Within ωB97X-D3(BJ), the reactant complex of the gas-phase abstraction Cu(P(CH3)3)(acac) + OH → Cu(P(CH2)(CH3)2)(acac) + H2O (doublet; acac: acetylacetonate) is found to have an entropy at 298 K and 1 bar relative to the separated reactants of -155.1 J/(mol K), a Cu-O distance (additional bond between the two reactants) of 1.87 Å, a Cu-O Mayer bond order (additional bond between the two reactants) of 0.84, a total Hirshfeld charge on the first reactant's atoms of 0.40 e and a net spin population on the first reactant's atoms of 0.86. Ge substituting for Y adjacent to Ge substituting for Y in bixbyite yttrium oxide (charge -1, spin 1/2, on the Y site with 6 O at a mean 2.28 Å and the Y site with 6 O at a mean 2.28 Å, about C1 symmetry, nucleus: O with 1 Ge at 1.84 Å and 3 Y at 2.35 to 2.44 Å, 1.84 Å from the atom with the most spin) was studied in HSE06 (remark: this charge is never the stable one), where its principal ¹⁷O hyperfine value (smallest in size) equals -42.4 MHz, its principal ¹⁷O hyperfine value (middle in size) equals -42.6 MHz, its principal ¹⁷O hyperfine value (largest in size) equals -84.0 MHz and its core-polarization part of the isotropic ¹⁷O hyperfine coupling equals 10.5 MHz. Within r²SCAN ΔSCF on r²SCAN+rVV10 geometries, a Cl atom (bonded to Si, and to Al of the surface) of intact adsorbed SiHCl3 on amorphous Al2O3 with 7.2 F per nm² (coverage 0.90 per nm²) (remark: its lab check passed, but had no case like this; one small patch, and a learned potential made the glass; the surface is metastable, as it has a lower form; at best metastable, as a reacted form is lower) is found to have a core-level Cl 2p3/2 binding energy (from the vacuum level of the adsorbate-free surface, calibrated to one measured line) of 207.02 eV. An ordered alloy with tin at a site fraction x = 1/16 on the germanium sublattice of Ge (germanium) (space group Fd$\bar{3}$m, no. 227) (R3m Ge$_{15}$Sn cell, zero net charge, [111] tensile loading, transverse and shear stresses relaxed) was studied in PBEsol (remark: not checked against measurements; earlier instabilities weren't tested), where its ideal tensile strength (first peak of the true stress) equals 12.6 GPa, its engineering tensile strain at the peak stress equals 17.5 % and its change in the ideal tensile strength from the pure host's equals -7.5 %. Within binary-encounter-Bethe (BEB) theory on G0W0 levels//ωB97X-D3(BJ), gaseous Ni(CO)3(OH2) (name: aquatricarbonylnickel) (remark: not checked against measurements) is found to have a total electron-impact ionization cross section at 50 eV of 13.8 Å², a total electron-impact ionization cross section at 70 eV of 15.6 Å², a total electron-impact ionization cross section at 100 eV of 16.2 Å², a total electron-impact ionization cross section at 200 eV of 14.5 Å², a total electron-impact ionization cross section at 500 eV of 9.55 Å² and a total electron-impact ionization cross section at 1000 eV of 6.10 Å². Ti substituting for Hf adjacent to interstitial Li in baddeleyite-type hafnium oxide (net spin moment: 0 μB for charge +1, 1 μB for charge 0) was studied in HISS (remark: such barriers missed their lab check, and real ones can be far lower), where its Marcus capture barrier (electron capture at charge +1) equals 0.72 eV. Within r²SCAN, an O atom (bonded to 3 Ga at 1.89 to 1.92 Å) in amorphous gallium zinc oxide with an atomic Ga:Zn ratio of 5:1 (quenched sample no. 8, free of defects) (remark: such values missed their lab check; a learned potential made the glass) is found to have a quadrupole coupling C_Q of ¹⁷O of 5.82 MHz and a field-gradient asymmetry η of 0.05. CH$_3$OH* dissociation to CH$_3$* + OH* on Mo(321) with 1.8 acac/nm² preadsorbed (1.67 nm² cell, acac: acetylacetonate) was studied in harmonic transition-state theory on rev-vdW-DF2 (remark: this method missed its lab check on clean surfaces' barriers; the layer has a lower arrangement that the search missed; the program warned about an electronic state), where its log10 of the forward rate constant in s⁻¹ (200 °C) equals 5.3, its log10 of the forward rate constant in s⁻¹ (300 °C) equals 6.7, its log10 of the forward rate constant in s⁻¹ (400 °C) equals 7.8 and its log10 of the backward rate constant in s⁻¹ (300 °C, per site at unit coverages) equals -13.3. A surface O atom (bonded to Si, and to Ga of the adsorbate; 0.3 Å below the adsorbate-free surface's top heavy atom) beside the adsorbed product of the step O-GaEt2* → O-GaHEt* + CH2=CH2 (earlier: GaEt3 binds at O-H and loses Et as C2H6) on silanol-terminated SiO$_2$ (α-cristobalite, (101) face) with 4.9 single ≡Si–OH sites per nm² (adsorbate coverage of 0.61 per nm²) was studied in HSE06 ΔSCF on r²SCAN+rVV10 geometries (remark: its lab check passed, but had no case like this; the product may have lower forms), where its core-level O 1s binding energy (from the vacuum level of the adsorbate-free surface, calibrated to one measured line) equals 536.34 eV and its core-level O 1s binding-energy shift (relative to the substrate's own line) equals -1.61 eV. Within HSE06, a Si vacancy with added H near the interface of Si3N4 on Si(001) (1.2 Å into the Si from interface 1) (remark: one site in one model; one charge is only metastable; the passivant doesn't stay bonded at the defect; includes a wider rearrangement of the stack; its rebonding leaves an atom further out short of a bond; its depth differs with its charge; this method missed its lab check) is found to have a transition level above valence band of Si (+1/-1) of -0.31 eV and a transition level above valence band of Si (0/-1) of -0.89 eV. An O atom (bonded to 3 Ga; 2.71 Å from the defect) at interstitial H (charge +1; as a hydroxyl; nearest metals Ga at 2.5 Å, Ga at 2.6 Å, In at 2.8 Å, Ga at 2.8 Å and In at 2.9 Å) in amorphous indium gallium oxide with an atomic In:Ga ratio of 1:5 was studied in r²SCAN (remark: such values missed their lab check; a learned potential made the glass), where its quadrupole coupling C_Q of ¹⁷O equals 5.59 MHz and its field-gradient asymmetry η equals 0.32. Within RPBE//r²SCAN+rVV10, the ligand transfer F* + AlCl(CH3)2 → CH3* + AlFCl(CH3), which hands CH3 to a top Al atom (originally bonded to 6 F; already with 1 CH3 in place of as many F) on α-AlF3(01-12) at its sixfold site (1.92 nm² cell) (remark: not checked against measurements; the product has a lower form) is found to have a reaction energy (from the separated reactants to the separated products) of 1.86 eV and a desorption energy of the gaseous product of 1.13 eV. N(CH$_3$)$_2$(ads) on the mixed Mo–Si termination of tetragonal MoSi$_2$(110) was studied in r²SCAN+rVV10//rev-vdW-DF2 (remark: the same calculation in rev-vdW-DF2 missed its lab check), where its formation energy (against CH4(g), NH3(g) and H2(g)) equals 1.37 eV. The etch step (*N)2SiF2 + HF(g) + HF(g) → (*N)SiF3 + *NH + HF(g) (HF breaking the Si-N back bond, with a second HF as the proton's relay; once the site has reacted with 1 HF) on amorphous Si$_3$N$_4$ with NH$_2$ and NH surface densities of 4.3 and 4.3 nm⁻² (at the silicon atom that originally has 1.59 and 1.61 Å Si-F bonds and 1.73 and 1.75 Å Si-N bonds, losing the 1.73 Å bond, 1.16 nm² per cell) was studied in transition-state theory on rev-vdW-DF2//r²SCAN+rVV10 (remark: r2SCAN+rVV10 missed its lab check on barriers; a higher saddle may lie on the way; a proton is already shared or passed in the adsorbed state; its edge-sharing tetrahedra may be unusually reactive; one patch of a glass that a learned potential made; one site of one small amorphous model; the surface is metastable, as it has a lower form), where its log10 of the rate constant of crossing the barrier in s⁻¹ (from the adsorbed state, 25 °C) equals -12.8, its log10 of the rate constant of crossing the barrier in s⁻¹ (from the adsorbed state, 250 °C) equals -1.9 and its log10 of the rate constant of crossing the barrier in s⁻¹ (from the adsorbed state, 600 °C) equals 3.9. Within RPBE//r²SCAN+rVV10, the etch step (*As)2(*AsF)GaF → the surface without it + GaF(g) (GaF leaving; once the site has reacted with 1 F2) on uncovered GaAs (110) crystal face (periodic slab with a lateral area of 1.35 nm²) (remark: not checked against measurements) is found to have a reaction energy (to the separated products) of 1.34 eV and a desorption energy of the gaseous product of 0.37 eV. A Zn atom (with a share of the trapped electrons; neighbours O at 1.96, 2.04 and 2.07 Å; nearest metal Zn at 2.36 Å; 3.18 Å from the defect) at interstitial H (charge -1; as a hydroxyl; nearest metals Zn at 2.3 Å, In at 2.5 Å, Ga at 2.8 Å, In at 3.0 Å and Zn at 3.2 Å) in amorphous In-Ga-Zn-O (In:Ga:Zn = 5:1:6) was studied in LAK on r²SCAN geometries (remark: such values missed their lab check; a learned potential made the glass; it may ionize in a larger cell; metals trap two of the electrons, and in HSE06 such forms are almost never as stable as charge +1; includes a lasting rearrangement of the glass), where its quadrupole coupling C_Q of ⁶⁷Zn equals -20.4 MHz and its field-gradient asymmetry η equals 0.52.